Simulation summary

Q: What does rev-vdW-DF2 give for the reaction Al(CH3CH(CH2)CH3)2(iPr-amd)* → Al(CH3CH(CH2)CH3)(iPr-amd)* + CH3CH(CH2)CH3* on Al/Ni-terminated NiAl(110) (iPr-amd: N,N'-diisopropylacetamidinate) (remark: this method missed its lab check)?
A: The activation barrier relative to the adsorbed reactant is 0.97 eV and the TS energy vs. gas-phase reactant is -0.14 eV.

Task: estimate the rev-vdW-DF2 result for the reaction CH3* → CH2* + H* on Rh(111) (remark: this method missed its lab check).
Answer: activation barrier relative to the adsorbed reactant 0.41 eV

Task: estimate the RPBE//rev-vdW-DF2 result for surface decomposition of SiCl2I2* to SiCl2I* + I* on the Si termination of Mo3Si(110) (remark: the barrier may be too low, as DFT didn't follow the whole path; the saddle is mainly another motion than the bond's breaking).
Answer: activation barrier relative to the adsorbed reactant 0.17 eV and TS energy vs. gas-phase reactant -0.43 eV

Task: estimate the RPBE//rev-vdW-DF2 result for the reaction ring-C6* → chain-C6* on Si-terminated tetragonal WSi2(112) (chain-C6: a chain of bare carbon atoms, ring-C6: a ring of bare carbon atoms) (remark: the surface itself rearranges; a pose that displaces a surface atom is lower).
Answer: activation barrier relative to the adsorbed reactant 1.15 eV

Task: estimate the rev-vdW-DF2 result for the Hf(NH)Cl4* fragmentation step giving HfCl4* + NH* on a HfN(100) slab with an Hf/N mixed termination (remark: this method missed its lab check; the program warned about an electronic state; the barrier may be too low, as DFT didn't follow the whole path).
Answer: activation barrier relative to the adsorbed reactant 2.00 eV

Q: What does RPBE//rev-vdW-DF2 give for N2H4* dissociation to 2 NH2* on Mo(111)?
A: The activation barrier relative to the adsorbed reactant is 0.28 eV and the TS energy vs. gas-phase reactant is -0.42 eV.

Task: estimate the r²SCAN+rVV10//rev-vdW-DF2 result for the elementary step SiCl2CH3* → SiClCH3* + Cl* on the Ni-terminated (100) surface of δ-Ni2Si (axes b < a < c) (remark: the same calculation in rev-vdW-DF2 missed its lab check).
Answer: activation barrier relative to the adsorbed reactant 0.24 eV

Task: estimate the rev-vdW-DF2 result for the reaction CHCC* → CH* + C2* on Al-terminated RuAl(100) (remark: this method missed its lab check).
Answer: activation barrier relative to the adsorbed reactant 1.91 eV

Task: estimate the optB88-vdW//rev-vdW-DF2 result for the reaction Co(tmeda)(C2H4)Cl* → Co(tmeda)Cl* + C2H4* on Al/Co-terminated CoAl(110) (tmeda: tetramethylethylenediamine) (remark: the same calculation in rev-vdW-DF2 missed its lab check; a pose with a barely broken bond is lower).
Answer: activation barrier relative to the adsorbed reactant 0.58 eV

Task: estimate the optB88-vdW//rev-vdW-DF2 result for the dissociation of adsorbed Al(CH3)Br into adsorbed AlBr and CH3 on the Al-terminated Al3Ti(110) surface (remark: the same calculation in rev-vdW-DF2 missed its lab check; the top lies below the separated reactants or products).
Answer: activation barrier relative to the adsorbed reactant 0.46 eV

Task: estimate the r²SCAN+rVV10//rev-vdW-DF2 result for SiCl3N(CH3)2* decomposition to SiCl2N(CH3)2* + Cl* on the Si termination of C49-TiSi2(021) in the a < c < b cell setting (remark: the same calculation in rev-vdW-DF2 missed its lab check).
Answer: activation barrier relative to the adsorbed reactant 0.85 eV and TS energy vs. gas-phase reactant 0.15 eV

Q: What does optB88-vdW//rev-vdW-DF2 give for the reaction CH2CHCH* → C2H2* + CH2* on Cu(111) (remark: the same calculation in rev-vdW-DF2 missed its lab check)?
A: The activation barrier relative to the adsorbed reactant is 1.51 eV.